Computed values

- Al5Co in P2/m, neutral Co vacancy defect (Vac_Co), biaxial ε∥ = +2% in (001) ({111} in cubic indices), 24 atoms/cell: DFT-PBE density of electronic states g(E) within roughly 0.4 eV on either side of the Fermi level 0.454 states/eV per atom
- PrHg2Cd in Fm-3m: DFT-PBEsol (remark: not the ground state) density of electronic states g(E) within roughly 0.4 eV on either side of the Fermi level 1.859 states/eV per atom, DOS spin polarization near EF 77.94 %, highest spin moment of any atom 2.036 Bohr magnetons